SnPt7Sb2 (I4/mmm, #139) by HSE06 hybrid DFT => DOS near EF (about ±0.2 eV) 0.170 states/eV per atom
Cu3Ag2 (P4/mmm, #123) by DFT (PBEsol) => DOS near EF (about ±0.2 eV) 0.305 states/eV per atom
SnPd2BaSb (P4/nmm, #129), (100) slab, 9.3 Å film by r2SCAN+SOC => DOS near EF (about ±0.2 eV) 0.637 states/eV per atom
Nb2Si (I4/mcm, #140), (101) slab, 3.9 Å film by DFT-LDA => DOS near EF (about ±0.2 eV) 0.898 states/eV per atom
Sn2InCu (P4/mmm, #123), (110) slab, 4.5 Å film by r2SCAN+SOC (remark: doubtful) => DOS near EF (about ±0.2 eV) 0.551 states/eV per atom
Ga3InAsSb3 (Cm, #8) by BEEF-vdW => DOS near EF (about ±0.2 eV) 0.407 states/eV per atom
Pt2Ca2Ge (Fdd2, #43) by DFT (PBEsol) => DOS near EF (about ±0.2 eV) 0.401 states/eV per atom, Hill-averaged shear modulus GH 34.97 GPa, isotropic Young's modulus in the Voigt–Reuss–Hill (VRH) scheme 91.34 GPa, Poisson's ratio (Voigt–Reuss–Hill average) 0.306, longitudinal acoustic velocity (polycrystalline average) 3.813 km s⁻¹, polycrystalline transverse sound velocity 2.015 km s⁻¹
SnWS2Te2 (Cm, #8), sheet, 1 layer by HSE12s => DOS near EF (about ±0.2 eV) 0.312 states/eV per atom
Al2NiTi (P4/mmm, #123), (110) slab, 6.0 Å film by MS1 => DOS near EF (about ±0.2 eV) 0.904 states/eV per atom
Bi2Zr6Mg (P-62m, #189) by r2SCAN+SOC => DOS near EF (about ±0.2 eV) 0.611 states/eV per atom
TiScP (P4/nmm, #129), (001) slab, 14.1 Å film by rev-vdW-DF2 => DOS near EF (about ±0.2 eV) 0.851 states/eV per atom
CaPtCuGa2 (I-4m2), (100) surface, 6.2 Å film by r2SCAN meta-GGA => DOS near EF (about ±0.2 eV) 0.458 states/eV per atom
CoZrBC (P4/nmm, #129), (100) slab, 6.7 Å film by DFT (PBEsol) => DOS near EF (about ±0.2 eV) 0.565 states/eV per atom
AlInZr2 (P4/mmm, #123), (110) slab, 6.5 Å film by HISS => DOS near EF (about ±0.2 eV) 0.628 states/eV per atom
InAu4Sc2Mg (R-3m, #166) by r2SCAN+SOC => DOS near EF (about ±0.2 eV) 0.432 states/eV per atom
CuUC2 (P4/nmm, #129), (100) slab, 3.5 Å film by DFT (PBEsol) => DOS near EF (about ±0.2 eV) 1.380 states/eV per atom, spin polarisation near the Fermi level 49.99 %, maximum site-projected spin moment 1.040 μB
AgAuZr4 (P4/mmm, #123), (101) slab, 12.5 Å film by r2SCAN+rVV10+SOC => DOS near EF (about ±0.2 eV) 0.769 states/eV per atom
RuTa3 (Fm-3m, #225), (110) slab, 6.8 Å film by TASK => DOS near EF (about ±0.2 eV) 0.882 states/eV per atom
RhMo2Ta3 (Cmmm, #65), (010) slab, 20.1 Å film by DFT (PBEsol) => DOS near EF (about ±0.2 eV) 0.711 states/eV per atom
AuNi2PtSc4 (R-3m, #166), (11-20) slab, 9.1 Å film by r2SCAN+rVV10 => DOS near EF (about ±0.2 eV) 0.687 states/eV per atom
AuRhLa3 (Cmcm, #63) by r2SCAN meta-GGA => DOS near EF (about ±0.2 eV) 0.846 states/eV per atom
NiCaSi2 (P63/mmc, #194) by HISS => DOS near EF (about ±0.2 eV) 0.225 states/eV per atom
Au5Ni, (100) film, about 13 Å thick ({100} on the underlying tetragonal axes), with Zn for the outermost Au by MGGAC => DOS near EF (about ±0.2 eV) 0.412 states/eV per atom
CaCoNiSi2 (I-4m2), (100) surface, 5.8 Å film by r2SCAN meta-GGA => DOS near EF (about ±0.2 eV) 0.573 states/eV per atom